Compound; Space group; System; Method; Remark; Result
BCl3 adsorbed on fluorinated bixbyite Y2O3(111), with 9.3 F per nm²; -; coverage 0.52 per nm², intact; r²SCAN+rVV10; one of several forms of this termination; "deformation energy of the surface 0.69 eV; deformation energy of the adsorbate 1.97 eV; interaction energy of the deformed adsorbate and surface -5.41 eV; nonlocal dispersion term of the adsorption energy -0.38 eV; zero-point energy change on adsorption 0.03 eV; highest harmonic wavenumber of the adsorbate 1089 cm-1"
Al(acac)I2 on the Al-terminated Ni2Al3(10-11) slab; -; acac: acetylacetonate; detailed balance with unit sticking on RPBE//rev-vdW-DF2; "the same calculation in rev-vdW-DF2 missed its lab check on binding energies; some starts fell apart, so it may be short-lived"; "log10 of the desorption rate constant in s⁻¹ (200 °C) 10.6; log10 of the desorption rate constant in s⁻¹ (300 °C) 12.2; log10 of the desorption rate constant in s⁻¹ (400 °C) 13.3"
amorphous mixed oxide of indium, gallium and zinc in the atomic proportions 3:1:1; -; "Zn atom (bonded to 4 O; 2.66 Å from the defect) at an O vacancy (charge 0; the missing O was bonded to 1 In and 2 Ga; nearest metals In at 1.5 Å, Ga at 1.6 Å, Ga at 2.4 Å, Zn at 2.7 Å and In at 3.4 Å)"; r2SCAN meta-GGA; "not checked against measurements; a learned potential made the glass; with the core hole its sign may differ"; "initial-state Zn 1s binding-energy shift (relative to its element's mean in the defect-free film) 0.06 eV; initial-state Zn 1s binding-energy shift (relative to the same atom without the defect) 0.21 eV"
HF2⁻-mediated Si–O bond scission in the SiO2 model cluster Si(OSiH3)F2-OSiH3 in water; -; 2 added explicit waters, c(etchant) = 1 mol/L, associative path instead of the lowest path located; PBE0-D3(BJ)/SMD//B3LYP-D4; this method missed its lab check; Gibbs energy barrier at 25 °C (largest rise from the reactants or any minimum reached first) 40.3 kJ/mol
CuAl2; No. 140; Ru-N pair (Ru on Cu's site and interstitial N), θ-phase, 96 lattice sites per supercell, pair distance 3.84 Å, sharing 1 host neighbour, N sitting next to 4 Al atoms; r2SCAN meta-GGA; not checked against measurements; binding energy (positive if they attract) 0.090 eV
reaction IrCp(CO)2* + O* → IrCp(CO)* + CO2* on Ir(111) precovered with 7.4 O per nm²; -; lateral cell area: 1.61 nm²; optB88-vdW//rev-vdW-DF2; "the same calculation in rev-vdW-DF2 missed its lab check on clean surfaces' barriers; the barrier may be far too high, as the path may not begin at the reactant's lowest pose; it binds differently on the clean surface; the clean surface's cell may differ in width; the clean surface's value is doubtful"; energy of the transition state less that on the clean surface, both relative to the gas 2.19 eV
(101)-oriented alpha-cristobalite SiO2 with 4.9 Q3 Si-OH surface sites per nm²; -; "band of the Mo-O stretch of O bonded to Mo (mixed with the Si-O stretch of O bonded to Mo and Si; the lower in wavenumber of 2 such; one mode per cell) at the reacting site after the step O-MoOCl3* + H → O-MoOCl2* + HCl (earlier: MoOCl4 binds at O-H and loses Cl as HCl), A_cell = 1.6 nm²"; rev-vdW-DF2; "not checked against measurements; the product may have lower forms"; infrared intensity (per cell, field normal to the surface) 380 km/mol
amorphous SiOₓ with x = 1.75 (modelled as Si40O70); -; reaction Si-Si + HCl → Si-Cl + H-Si of one molecule with one Si-Si bond, at one 2.29 Å bond picked as typical, with the attacked Si bonded to 3 O and 1 Si, and the leaving Si to 3 O and 1 Si at angles of 108°, 109° and 111° to the bond, with the molecule beside it, before it reacts; r²SCAN+rVV10; the glass is a bond-switching model; "Bader charge of the attacked Si 2.20 e; Bader charge of the leaving Si 2.73 e; Bader charge of the molecule's Cl -0.34 e; Bader charge of the transferred H 0.34 e"
bare monoclinic HfO2(001); -; "surface Hf atom (bonded to 6 O; 0.9 Å below the adsorbate-free surface's top heavy atom) beside reacted Cl2 (split into Cl (on Hf) and Cl (on O)), coverage 0.95 per nm²"; PBEsol ΔSCF on r²SCAN+rVV10 geometries; "its lab check passed, but had no case like this; the surface is metastable, as it has a lower form; other products may be lower; less sure for a transition metal in a compound"; core-level Hf 4f7/2 binding-energy shift (relative to the substrate's own line) -0.08 eV
pristine Ni(111) surface; -; etch step CH3F(g) → CH3 (on 3 Ni) + F (on 3 Ni) (CH3F breaking its C-F bond), A = 0.83 nm² per surface cell; r²SCAN+rVV10; not checked against measurements; "adsorption energy before reaction (negative if bound) -0.34 eV; reaction energy (from the separated reactants to the product) -1.64 eV"
antipolar Pbca phase of Hf0.5Zr0.5O2; -; 0% biaxial strain relative to the polar phase's (101) plane, lowest-energy orientation for this phase, one Hf16Zr16O64 SQS cell; r2SCAN meta-GGA; not checked against measurements; energy relative to the polar Pca21 film -12.0 meV per formula unit
HCHO adsorbed on Ru(0001) precovered with 1.9 (MeCp) per nm²; -; 1.59 nm² cell; rev-vdW-DF2; this method missed its lab check on clean surfaces; adsorption energy (negative if bound) -1.44 eV
3-layer stack of α-In2Se3-type Ga2Se3 (fourfold side down) in AbBcA BaAcB AbBcA stacking; -; stacking order: bottom → top, anions: uppercase; optB86b-vdW; not checked against measurements; lattice constant (fixed at the lone layer's) 3.800 Å
silicon (100) surface (2×1) whose dimers each carry one hydrogen atom and one OH group, with all the groups on the same side of the row; -; "F atom (bonded to Si; one of 2 alike) of intact adsorbed SiF2, at a coverage of 0.85/nm²"; PBEsol ΔSCF on r²SCAN+rVV10 geometries; "not checked against measurements; the surface is metastable, as it has a lower form; at best metastable, as a reacted form is lower"; core-level F 1s binding-energy shift (relative to F bonded to Si in gaseous SiF2) -3.44 eV
dissociation of adsorbed N(CH3)2 into adsorbed CH3NCH2 and H on Co/Si-terminated CoSi(100) at a preadsorbed Si coverage of 12.8 nm⁻²; -; lateral cell area: 1.17 nm²; optB88-vdW//rev-vdW-DF2; "the same calculation in rev-vdW-DF2 missed its lab check on clean surfaces' barriers; the barrier may be too high, as the path starts above the reactants' lowest state; the surface itself rearranges"; "activation barrier from the adsorbed reactant 1.51 eV; energy of the transition state less that on the clean surface, both relative to the gas 0.69 eV"
β-Si3N4(0001) with surface densities of 6.0 nm⁻² for OH and 6.0 nm⁻² for NH; -; ordered monolayer of the silanetriol C6H7F9O3Si (O-H* + R-Si(OH)3 → O-Si(OH)2R* + H2O, R = 1H,1H,2H,2H-perfluorohexyl), molecular coverage 2 nm⁻², 1 per periodic cell; BEEF-vdW on rev-vdW-DF2 geometries; "this kind of calculation missed its lab check; such changes were mostly too negative; the silanes aren't cross-linked"; change in work function on coating (the step in the vacuum level, with no band bending) -1.37 eV